## Ni$_3$ZnAl$_2$ (110) (P4/mmm), 6.1 Å slab
HSE06 results
density of states N(E) averaged over approximately E$_F$ ± 0.2 eV: 0.287 states/eV per atom

## Y$_8$IrZn$_2$ (110) (C2/m), 9.6 Å slab
vdW-DF results
density of states N(E) averaged over approximately E$_F$ ± 0.2 eV: 1.252 states/eV per atom

## TiTaAlN (11-20) (P-6m2), 4.5 Å slab
PBEsol results
density of states N(E) averaged over approximately E$_F$ ± 0.2 eV: 0.645 states/eV per atom

## MgSc2N (P63/mmc), (10-10) surface, 8.3 Å film
r²SCAN results
density of states N(E) averaged over approximately E$_F$ ± 0.2 eV: 0.901 states/eV per atom

## Ag5Cu3 (I4mm), (100) surface, 3.9 Å film
r²SCAN results
remark: doubtful
density of states N(E) averaged over approximately E$_F$ ± 0.2 eV: 0.263 states/eV per atom

## TaNb$_6$ (I4/mmm)
r²SCAN results
density of states N(E) averaged over approximately E$_F$ ± 0.2 eV: 1.430 states/eV per atom

## Rh$_2$CuAl (Fm-3m)
PBEsol results
density of states N(E) averaged over approximately E$_F$ ± 0.2 eV: 0.999 states/eV per atom
average band velocity magnitude at E$_F$: 3.409 10⁵ m/s

## Mg$_2$Pd (100) (I4/mcm), 12.6 Å slab
r2SCAN+SOC results
remark: doubtful
density of states N(E) averaged over approximately E$_F$ ± 0.2 eV: 0.443 states/eV per atom

## TiCrIrZn (F-43m)
PBEsol results
density of states N(E) averaged over approximately E$_F$ ± 0.2 eV: 0.263 states/eV per atom
average band velocity magnitude at E$_F$: 2.295 10⁵ m/s
degree of spin polarisation around E$_F$: -69.54 %
Voigt–Reuss–Hill shear modulus: 92.62 GPa
Young's modulus (Voigt–Reuss–Hill average): 239.9 GPa
second-order elastic constant C$_{11}$: 268.0 GPa

## Ag$_3$CuAl$_2$ (110) (P4mm), 10.7 Å slab
PBEsol results
density of states N(E) averaged over approximately E$_F$ ± 0.2 eV: 0.269 states/eV per atom

## Fe$_5$PtPdNi$_3$ (110) (P4mm), 3.7 Å slab
PBEsol+SOC results
density of states N(E) averaged over approximately E$_F$ ± 0.2 eV: 1.086 states/eV per atom
largest atomic spin magnetic moment: 3.040 μ_B
maximum absolute local orbital moment: 0.083 μ_B

## SrCuGe (11-20) (P-6m2), 6.2 Å slab
PBEsol results
density of states N(E) averaged over approximately E$_F$ ± 0.2 eV: 0.704 states/eV per atom